DFT results

formula & symmetry & theory & result \\
\hline
Ca2NpTcN5 & Cmc21 & r2SCAN meta-GGA & magnitude of the Np spin magnetic moment with spin-orbit coupling 1.06 μ_B \\
monoclinic HfFe3Zn9 & C2/m, monoclinic & r2SCAN meta-GGA & magnitude of the Fe spin magnetic moment with spin-orbit coupling 2.63 μ_B; total spin magnetic moment with spin-orbit coupling 2.45 μB per formula unit \\
tetragonal K2NaPuF8 & I4/mmm, tetragonal & r2SCAN+U & magnitude of the Pu spin magnetic moment with spin-orbit coupling 2.63 μ_B; total spin magnetic moment with spin-orbit coupling 2.86 μB per formula unit \\
orthorhombic Hf4FeN2 & Cmcm, orthorhombic & r2SCAN meta-GGA & magnitude of the Fe spin magnetic moment with spin-orbit coupling 1.34 μ_B \\
FeCoPt3 & P21/m & r2SCAN meta-GGA & magnitude of the Fe spin magnetic moment with spin-orbit coupling 3.38 μ_B; magnitude of the Co spin magnetic moment with spin-orbit coupling 2.16 μ_B; magnitude of the Pt spin magnetic moment with spin-orbit coupling 0.38 μ_B; total spin magnetic moment with spin-orbit coupling 6.35 μB per formula unit \\
NaScPaSe4 & Imma & r2SCAN+rVV10 & magnitude of the Pa spin magnetic moment with spin-orbit coupling 0.89 μ_B \\
tetragonal WFeNi14 & P4/mmm, tetragonal & r2SCAN meta-GGA & magnitude of the Fe spin magnetic moment with spin-orbit coupling 3.29 μ_B; total spin magnetic moment with spin-orbit coupling 10.68 μB per formula unit \\
orthorhombic ThNp2F11 & Ibam, orthorhombic & r2SCAN+U & magnitude of the Np spin magnetic moment with spin-orbit coupling 2.87 μ_B; total spin magnetic moment with spin-orbit coupling 6.74 μB per formula unit \\
orthorhombic Bi2NpO6 & Pnnm, orthorhombic & r2SCAN+U & magnitude of the Np spin magnetic moment with spin-orbit coupling 0.81 μ_B; total spin magnetic moment with spin-orbit coupling 0.93 μB per formula unit \\
tetragonal Li2PuCl6 & P4_2/mnm, tetragonal & r2SCAN+U & magnitude of the Pu spin magnetic moment with spin-orbit coupling 3.68 μ_B; total spin magnetic moment with spin-orbit coupling 3.85 μB per formula unit \\
Tl3Ba2NpTe6 & C2/m & r2SCAN+rVV10 & magnitude of the Np spin magnetic moment with spin-orbit coupling 3.05 μ_B \\
monoclinic Cs3NpF7 & Cm, monoclinic & r2SCAN meta-GGA & magnitude of the Np spin magnetic moment with spin-orbit coupling 2.47 μ_B \\